Simulation summary

Crystal; Symmetry; Functional; Energy above the convex hull of competing phases [meV per atom]
Na4P2Se6; P-1, no. 2; r2SCAN+rVV10; 19
Ca4Fe14O25; R32, no. 155; r2SCAN+U; 18
Tl2Mg12Zn12Te13Se13; P1, no. 1; HSEsol; 67
In3Al7Sb10; C222, no. 21; r2SCAN+rVV10; 2